DFT results

Task: estimate the r2SCAN on HSE06 geometries result for the (Be<sub>Si</sub>–H<sub>i</sub>) defect complex in 4H-silicon carbide (4H polytype, charge 0, spin 1/2, on the quasi-cubic site of Si, about C1 symmetry, nucleus: C with 3 Si at 1.86 to 1.87 Å and 1 Be at 1.93 Å, with the most spin) (remark: in a test radical the isotropic part was over 25% off the all-electron value).
Answer: isotropic ¹³C hyperfine coupling a 32.1 MHz and axial ¹³C hyperfine coupling b (A∥ = a + 2b) 21.3 MHz

Task: estimate the HSE06 result for C on O's site next to C on O's site in HfZrO4 (Pc) (polar orthorhombic phase, Hf and Zr in alternate (001) planes, charge +1, spin 1/2, on the O site with 2 Hf and 2 Zr at a mean 2.19 Å and the O site with 2 Hf and 2 Zr at a mean 2.19 Å, about C1 symmetry, nucleus: C with 1 C at 1.30 Å, 2 Zr at 2.24 to 2.28 Å and 2 Hf at 2.43 to 2.62 Å, part of the defect and with the most spin) (remark: this charge is never the stable one).
Answer: isotropic ¹³C hyperfine coupling a 2.70 MHz, axial ¹³C hyperfine coupling b (A∥ = a + 2b) 25.7 MHz, net spin on the atom (in its Voronoi cell) 0.283 electrons, net s spin on the atom (in its PAW sphere) 0.005 electrons and net p spin on the atom (in its PAW sphere) 0.128 electrons

Q: What does PBEsol on HSE06 geometries give for a Nb<sub>C</sub> center in diamond (carbon) (charge 0, spin 1/2, about D2d symmetry, nucleus: C with 4 C at 1.54 to 1.56 Å, 2.95 Å from the atom with the most spin, mean of 8 alike)?
A: The isotropic ¹³C hyperfine coupling a is 3.03 MHz, the axial ¹³C hyperfine coupling b (A∥ = a + 2b) is 0.64 MHz and the net spin on the atom (in its Voronoi cell) is 0.005 electrons.

Task: estimate the r2SCAN on HSE06 geometries result for the (C<sub>Al</sub>–Ge<sub>Al</sub>) defect complex in corundum (alumina) (charge +1, spin 1/2, about C3 symmetry, nucleus: C with 3 O at 1.39 Å, part of the defect and with the most spin) (remark: in a test radical the isotropic part was over 25% off the all-electron value).
Answer: isotropic ¹³C hyperfine coupling a 436 MHz and axial ¹³C hyperfine coupling b (A∥ = a + 2b) 83.7 MHz

Task: estimate the HSE06 result for the (C<sub>O</sub>–Ta<sub>Hf</sub>) defect complex in monoclinic hafnium oxide (charge +2, spin 1/2, on the O site with 3 Hf at a mean 2.08 Å, about C1 symmetry, nucleus: C with 1 O at 1.44 Å, 1 Ta at 2.05 Å and 1 Hf at 2.28 Å, part of the defect and with the most spin).
Answer: isotropic ¹³C hyperfine coupling a 84.3 MHz, axial ¹³C hyperfine coupling b (A∥ = a + 2b) 62.3 MHz, net spin on the atom (in its Voronoi cell) 0.684 electrons, net s spin on the atom (in its PAW sphere) 0.023 electrons and net p spin on the atom (in its PAW sphere) 0.339 electrons

Q: What does DD-PBE0 on HSE06 geometries give for the (C<sub>O</sub>–C<sub>O</sub>) defect complex in monoclinic zirconia (P2<sub>1</sub>/c, monoclinic) (charge +1, spin 1/2, on the O site with 3 Zr at a mean 2.09 Å and the O site with 3 Zr at a mean 2.09 Å, about C1 symmetry, nucleus: C with 1 C at 1.29 Å and 3 Zr at 2.33 to 2.67 Å, part of the defect and with the most spin)?
A: The isotropic ¹³C hyperfine coupling a is -1.61 MHz, the axial ¹³C hyperfine coupling b (A∥ = a + 2b) is 19.0 MHz and the net spin on the atom (in its Voronoi cell) is 0.240 electrons.

Task: estimate the PBEsol on HSE06 geometries result for Be on Ga's site next to C on O's site in beta-Ga2O3 (C2/m) (charge 0, spin 1/2, on the Ga site with 4 O at a mean 1.84 Å and the O site with 3 Ga at a mean 1.87 Å, about C1 symmetry, nucleus: C with 1 O at 1.47 Å and 2 Ga at 1.96 to 1.99 Å, part of the defect and with the most spin) (remark: this charge is never the stable one).
Answer: isotropic ¹³C hyperfine coupling a 92.4 MHz, axial ¹³C hyperfine coupling b (A∥ = a + 2b) 65.3 MHz and net spin on the atom (in its Voronoi cell) 0.671 electrons

Q: What does PBEsol on HSE06 geometries give for C on P's site next to C on P's site in zinc-blende InP (F-43m) (charge +1, spin 1/2, about Cs symmetry, nucleus: C with 1 C at 1.26 Å and 3 In at 2.34 to 2.57 Å, part of the defect, 5.12 Å from the atom with the most spin) (remark: this charge is never the stable one)?
A: The isotropic ¹³C hyperfine coupling a is -0.37 MHz, the axial ¹³C hyperfine coupling b (A∥ = a + 2b) is 0.04 MHz and the net spin on the atom (in its Voronoi cell) is -0.001 electrons.